4H-SiC(0001), with one H on each top Si atom, after replacing 6.1 H per nm² by F, 0.98 nm² cell / rev-vdW-DF2//r2SCAN+rVV10 (remark: on the hexagonally stacked one of this polytype's two terraces; r2SCAN+rVV10 missed its lab check on level shifts) / ΔE$_{vac}$ vs. the unmodified surface (referenced to the potential deep in the slab) 1.10 eV
homogeneous gas reaction MoOCl$_4$ + BH$_3$ → MoH(BH$_2$O)Cl$_4$ (addition route) / transition-state theory with Eckart tunneling on PW6B95-D3(BJ)//ωB97X-D3(BJ) (remark: not checked against measurements; one step's saddle wasn't found in DFT; may be far slower at low pressure) / log10(k$_∞$/cm³ molecule⁻¹ s⁻¹) at 100 °C -13.5 / log10(k$_∞$/cm³ molecule⁻¹ s⁻¹) at 200 °C -13.4 / log10(k$_∞$/cm³ molecule⁻¹ s⁻¹) at 300 °C -13.3 / log10(k$_∞$/cm³ molecule⁻¹ s⁻¹) at 400 °C -13.2
adsorbate-free Ir(111), Pt atom (in C8H13Pt; bonded to 4 C, and to 3 Ir of the surface) of the adsorbed product of the step Pt(MeCp)Me3 → Pt(MeCp)Me2* + Me*, coverage 0.98 per nm² / r2SCAN+rVV10 (remark: the product may have lower forms) / smallest bonded Pt–C distance 2.09 Å / d$_{max}$(Pt–C) 2.35 Å / minimum Pt–Ir bond distance to the substrate 2.57 Å / longest Pt–Ir bond length to the surface 2.82 Å / Δz above the uppermost heavy atom of the adsorbate-free surface 2.1 Å
anatase polymorph of TiO$_2$ with 1 Mg and 1 W incorporated substitutionally at Ti sites for every 8 formula units, lowest arrangement found, stress-free, space group P-42m, the ideal anatase cell's axes a ≤ b, single domain at 0 K and fixed strain / GGA-PBEsol (remark: the same calculation in r2SCAN+rVV10 missed its lab check) / relative permittivity ε$_r$ in the b direction from the D–E chord between ±1 MV/cm 52.3 / induced polarisation along the b axis at 1 MV/cm 4.54 μC/cm² / charged energy density for a b-axis field of 1 MV/cm 2.26 J/cm³
gaseous Mo(NMe2), name: (dimethylamido)molybdenum / ωB97M-V//ωB97X-D3(BJ) / ground-state 2S + 1 value 6
aqueous ligand exchange [Cr(H$_2$O)$_6$]³⁺ + C$_2$O$_4$²⁻ → [Cr(C$_2$O$_4$)(H$_2$O)$_4$]⁺ + 2 H$_2$O, ligand, in any protonation state: oxalate / PBE0-D3(BJ)/SMD//B3LYP-D4 with no outer waters (remark: the same calculation in ωB97M-V/SMD missed its lab check; the method's mean absolute error on like measurements is 8.8 log units) / log10 of the complex formation constant at 25 °C 26.5
SiCl3I adsorbed on Ni-terminated δ-Ni2Si(100) (axes b < a < c) / rev-vdW-DF2 (remark: this method missed its lab check) / adsorbate binding energy (negative = attractive) -1.31 eV / formation energy relative to HCl(g), SiH$_4$(g), HI(g) and H$_2$(g) -4.31 eV
hydroxylated monoclinic ZrO2(-111), with 2.3 terminal OH, 2.3 bridging OH and 2.3 H2O per nm², band of the bend of OH bonded to two Zr (the lower in wavenumber of 2 such; 3 modes per cell), 1.3 nm² cell / rev-vdW-DF2 (remark: not checked against measurements) / IR band intensity per simulation cell (electric field along the surface normal) 160 km/mol
ClF$_3$ adsorbed on a freestanding MoS$_2$ monolayer with one S vacancy per 16 top-layer S sites, coverage 0.72 per nm², intact / r2SCAN+rVV10 (remark: at best metastable, as a reacted form is lower in r2SCAN+rVV10) / closest-contact distance between adsorbate Cl and surface S atoms not bonded to each other 2.81 Å / largest change in chlorine-fluorine bond length on adsorption 0.033 Å
Hf$_{0.5}$Zr$_{0.5}$O$_2$:Gd (Pca2₁, 6.25% cation-site substitution, 1.56% of O sites vacant for charge balance), (111) film at 0% biaxial strain, one quasi-random Hf15Zr15Gd2O63 cell / r2SCAN+rVV10 / Bader charge of Gd (average) 2.20 e / Bader charge of Hf (average) 2.73 e / Bader charge of Zr (average) 2.69 e / Bader charge of O (average) -1.36 e
low-density a-InGaZnO$_4$ model with ρ = 5.24 g·cm⁻³, O atom (bonded to 1 In, 1 Ga and 2 Zn at 1.85 to 2.19 Å), defect-free, quenched sample 5 / LAK on r2SCAN geometries (remark: such values missed their lab check; a learned potential made the glass) / nuclear quadrupole coupling constant C_Q of ¹⁷O -2.16 MHz
gaseous Al(C2H5)2Cp, 10 Pa in 100 Pa of N2 / unimolecular rate theory on r2SCAN-D4//PBE0-D3(BJ) (remark: the same calculation in ωB97M-V missed its lab check on main-group rates) / common logarithm of the total one-step unimolecular decomposition rate constant, in s⁻¹, at 100 °C -7.6 / common logarithm of the total one-step unimolecular decomposition rate constant, in s⁻¹, at 200 °C -3.2 / common logarithm of the total one-step unimolecular decomposition rate constant, in s⁻¹, at 300 °C -0.4 / common logarithm of the total one-step unimolecular decomposition rate constant, in s⁻¹, at 400 °C 1.6 / temperature where the summed rate of all one-step unimolecular decomposition channels equals 0.01 s⁻¹ 240 °C
boron phosphide (BP) in F-43m, Frank partial at the edge of a vacancy-type faulted loop, Burgers vector 1/3⟨111⟩, line along ⟨110⟩, fault plane (111), lowest core structure found, dipole array with cores 13 Å apart / HSE06 on r2SCAN geometries (remark: this method missed its lab check) / highest occupied level relative to the bulk VBM, over both cores (bulk band gap 1.96 eV) 0.40 eV / LUMO energy above the bulk valence-band edge, both cores considered, with a bulk bandgap of 1.96 eV 1.47 eV
hcp Ru(0001) / D513 Pd2Al3(11-20) junction, listed from the bottom up, matched at 12:2 surface cells, strained by up to 2.4%, close-packed rows parallel / r2SCAN + Landauer transport (remark: this method missed its lab check on sharp joins of pure metals; an idealized interface) / specific resistance 2.37 fΩ m² / average electron reflection coefficient, incident from the bottom Ru 83.4 % / mean backscattering probability for electrons from the upper Pd$_2$Al$_3$ 48.8 % / Landauer–Büttiker conductance per unit area 0.2790 ×10¹⁵ S/m²
gas-phase reaction Zr(OEt)4 + NH3 → Zr(NH2)(OEt)3 + EtOH / ωB97M(2)//PBE0-D3(BJ) (remark: not checked against measurements; the saddle lies below the separated products; the barrier from the reactants' complex may be much higher) / single-step enthalpy of the transition state relative to separated reactants at 298 K 38.8 kJ/mol
gas-phase dissociation WF5(NEt2)⁻ → WF5 + NEt2⁻ / ωB97M-V//ωB97X-D3(BJ) (remark: not checked against measurements) / dissociation energy D_0 4.99 eV
gas-phase dissociation TaCl4(OMe)⁺ → TaCl3(OMe)⁺ + Cl / ωB97M-V//ωB97X-D3(BJ) (remark: not checked against measurements) / dissociation energy D_0 0.53 eV
vanadium aluminum carbide (V$_2$AlC) in P6$_3$/mmc, H at a vacancy trap on the Al sublattice, H next to 3 V, including the vacancy's formation, H taken from H2 gas, removed Al referred to the pure element / PBEsol on rescaled r2SCAN geometries (remark: not checked against measurements) / dissolution energy neglecting zero-point vibrations 2.05 eV / ZPE-corrected solution energy (ZPE from r2SCAN) 2.12 eV
reaction Al(CH3CH(CH2)CH3)(acac)* → Al(acac)* + CH3CH(CH2)CH3* on Al-terminated θ-CuAl2(001), acac: acetylacetonate / harmonic transition-state theory on r2SCAN+rVV10//rev-vdW-DF2 (remark: the same calculation in rev-vdW-DF2 missed its lab check on barriers) / log10 of the forward rate coefficient in s⁻¹ at 200 °C -1.5 / log10 of the forward rate coefficient in s⁻¹ at 300 °C 1.3 / log10 of the forward rate coefficient in s⁻¹ at 400 °C 3.2
clean Si(001)-(2×1), reaction NH3(g) → NH2* + H* (dissociative adsorption; NH2 goes to the Si atom and H to the Ge atom) at the two atoms of one dimer (bare Si and bare Ge), 2.36 nm² cell / transition-state theory on r2SCAN+rVV10 (remark: this method missed its lab check on barriers) / log10 r (r in s⁻¹ per free site), from the gas phase at 1 Torr and 800 °C 4.6 / log10 r (r in s⁻¹ per free site), from the gas phase at 1 Torr and 1000 °C 4.4 / log10[k(400 °C)/s⁻¹], starting from the adsorbed state 5.0 / log10[k(600 °C)/s⁻¹], starting from the adsorbed state 6.8 / log10[k(800 °C)/s⁻¹], starting from the adsorbed state 8.0 / log10[k(1000 °C)/s⁻¹], starting from the adsorbed state 8.8
H/Ge(001)-(2×1), H-covered everywhere but the reaction site, reaction SiH2Cl2(g) → SiH2Cl* + Cl* (dissociative adsorption; SiH2Cl goes to the Ge atom and Cl to the Sn atom) at the two atoms of one dimer (bare Ge and bare Sn), 2.56 nm² cell / r2SCAN+rVV10 / zero-point energy correction to the activation energy from the adsorbed state -0.03 eV / zero-point energy correction to the transition-state energy relative to the separated reactants -0.01 eV / ZPE contribution to the adsorption energy of the precursor state before reaction 0.02 eV / zero-point vibrational contribution to the energy of reaction, with the separated reactants as the zero of energy and the product as the final state 0.00 eV
orthorhombic Pca21 HfO$_2$ in which La atoms clustered next to one another take 12.5% of the metal sites and 3.12% of the O atoms are removed to balance the charge, stress-free, Hf28La4O62 cell / HSE (remark: not checked against measurements; the polar phase is strongly distorted; uncertain, as one strain is very soft) / Hill-averaged bulk modulus 201 GPa / G$_{VRH}$ 87 GPa
nitrogen substituting for oxygen in amorphous indium gallium zinc oxide (In:Ga:Zn = 1:3:2), mean over sites / HSE (remark: a learned potential made the glass; not checked against measurements, and a related check on crystals missed) / transition level (+1/−1) above E$_v$ 1.62 eV
amorphous HfO$_2$ with 6.7 OH/nm², reaction Hf(NMe2)4 → HfC8H24N4(H)* (in which the surface's O-H bond parts, with what it took from the surface in brackets; Hf(NMe2)4 = tetrakis(dimethylamido)hafnium) at a full inhibitor layer of pyrrole (bound by pyrrole + OH* → C4H4N* + H2O; 3.3 per nm²), 1.19 nm² cell / rev-vdW-DF2//r2SCAN+rVV10 (remark: not checked against measurements; one patch of a glass that a learned potential made) / adsorbed-product state energy with respect to the isolated reactants -1.52 eV
regular Si-O bond near the interface of Al2O3 on Si(001), 0.0 Å into the Si from interface 1, the upper (001) face of Si against Al2O3, total charge 0, reaction: Si-O + H2 → Si-H + H-O / HISS (remark: one path at one site in one model; not checked against measurements) / E$_{IS}$ relative to neutral site + H$_2$(g) 0.16 eV / energy of the transition state with respect to the neutral site plus free H$_2$ 2.69 eV / energy of the final state with respect to the neutral site plus free H$_2$ 1.97 eV
one Y atom on free-standing pristine monolayer 1H-WS2 / r2SCAN+rVV10 (remark: not checked against measurements; assumes that the spin changes freely) / penetration barrier through the sheet from the landing site 5.40 eV
amorphous SiO2 with 4.1 OH per nm², carrying the product of O-H* + MoOCl4 → O-MoOCl3* + HCl, reaction MoOCl3* + H2 → MoHCl3(OH)*, 1.45 nm² cell, gas at 10 Pa / transition-state theory on rev-vdW-DF2//r2SCAN+rVV10 (remark: not checked against measurements; one patch of a glass that a learned potential made; the slab has a lower form; with estimated vibrations) / log10 of the surface reaction rate constant relative to the adsorbed state, k in s⁻¹, T = 250 °C -11.2
IrAl in Pm-3m, unsupported 0.78-nm-thick nanosheet with (111) faces, made, 9 atomic layers, both faces Al-terminated / RPBE on rescaled r2SCAN geometries (remark: this method missed its lab check on elements' work functions) / electron work function 4.55 eV
platinum silicide (PtSi) in Pnma, platinum atoms randomly occupying silicon lattice sites, 3.0 per 100 lattice sites, or 6% of the Si sites / GGA-PBEsol (remark: the perfect host distorts too) / d$_{min}$(Si–Si) 2.72 Å / minimum interatomic distance r$_{min}$ for Si-Pt pairs 2.31 Å / d$_{min}$(Pt–Pt) 2.63 Å
alpha-Al2O3 in R-3c, Fe on Al's site, charge +2, spin 3/2, about C3 symmetry, nucleus: O with 3 Al at 1.90 to 2.03 Å and 1 Fe at 1.91 Å, 1.91 Å from the atom with the most spin, mean of 3 alike / HSE / ¹⁷O A-tensor eigenvalue of smallest magnitude -5.38 MHz / intermediate-magnitude principal value of the ¹⁷O hyperfine tensor 6.19 MHz / oxygen-17 hyperfine interaction tensor eigenvalue farthest from zero -8.46 MHz / core correction A$_{1c}$ to the ¹⁷O Fermi-contact hyperfine coupling -2.19 MHz
the reaction Rh(C2H4)F5* → RhF5* + C2H4* on Al/Rh-terminated RhAl(110) / rev-vdW-DF2 (remark: this method puts whole depositions too far uphill) / reaction energy at infinite separation of the adsorbed species -1.16 eV
regular C-C bond with added 2 H near the interface of SiO2 on the polar faces of 4H-SiC (model 4), 1.1 Å into the 4H-SiC from interface 1, the Si face, (0001), of 4H-SiC against SiO2 / HSE (remark: one site in one model; the passivant doesn't stay bonded at the defect; the defect moves or rebonds away from this site; this method missed its lab check) / isotropic C-13 hyperfine coupling of the atom with the largest spin density, charge state +3 167.9 MHz